Computed values

Task: estimate the PBEsol result for orthorhombic PtAgGa2 (Pmc2_1).
Answer: ΔEf -0.36 eV per atom

Q: What does r2SCAN give for a neutral C vacancy (5-fold site) in CsNaC2 (Pbcm) (32-atom cell) (remark: doubtful: differences from other cells or methods may come from unequal k-meshes, smearings or other settings)?
A: The largest local magnetic moment (spin contribution) is 1.464 μ_B.

Q: What does r²SCAN+SOC give for the (110) surface of TiNb (I4/mmm) (4.9 Å film)?
A: The DOS near EF (about ±0.2 eV) is 1.230 states/eV per atom.

Task: estimate the LDA result for a neutral Zn antisite on the Na site in tetragonal NaZnSb (P4/nmm) ((001)-oriented, in-plane biaxial strain of -1.5%, supercell size 24 atoms).
Answer: DOS near EF (about ±0.4 eV) 0.191 states/eV per atom

Q: What does HSE06 give for the (100) orthorhombic Rb2PdP2 surface (Cmcm) (6.5 Å thick film)?
A: The calculated band-gap energy is 1.04 eV.

Q: What does HSE06 give for triclinic Rb4In2S5 (P-1)?
A: The calculated widest gap in the density of states around EF is 3.190 eV and the calculated highest occupied to lowest unoccupied eigenvalue gap is 3.190 eV.

Q: What does PBEsol give for Ta5Rh (Cmmm)?
A: The DOS near EF (about ±0.4 eV) is 0.782 states/eV per atom.

Task: estimate the r2SCAN result for GaAlAs2 (Imm2).
Answer: volume 18.7 A^3/atom

Q: What does PBEsol+DMFT give for monoclinic AgCrTiS4 (P2)?
A: The largest persistent d-electron local moment in the paramagnet is 3.050 μ_B and the largest unscreened (instantaneous) d-shell local moment is 3.284 μ_B.

Task: estimate the PBEsol result for monoclinic Cd2SnGeAs4 (C2).
Answer: CdSnAs2–CdGeAs2 mixing energy (I-42d endmembers as reference) 2.924 meV atom⁻¹

Q: What does TM give for the (110) tetragonal LaNi2GeSb surface (P4/nmm) (4.3 Å thick film)?
A: The DOS near EF (about ±0.2 eV) is 0.775 states/eV per atom.

Task: estimate the PET-MAD-S 1.6 (machine-learned potential) result for tetragonal LiCdHgGaTe4 (I-4).
Answer: polycrystalline transverse sound velocity 1.528 km s⁻¹ and Debye temperature derived from elastic moduli 159.5 K